Simulation summary

orthorhombic ZnInAlO4 (Imma) | HSE06@PBE | calculated Eg^dir 3.528 eV